Calculated properties

When the Co_Cu–Cl_Cu defect pair in Cu (Fm-3m) (108-site supercell, 3.60 Å apart, on lattice sites 3.57 Å apart, sharing 4 host neighbours) is calculated with DFT-r2SCAN, the relaxation volume difference ΔΩ_rel (pair minus sum of isolated defects) is 0.1 Å^3, the max. displacement of a matrix atom is 0.09 angstrom, the Co Bader charge is 0.18 e, the d_min(Co-Cu) is 2.52 angstrom, the displacement of Co from the ideal lattice site is 0.02 angstrom and the Cl Bader charge is -0.60 e.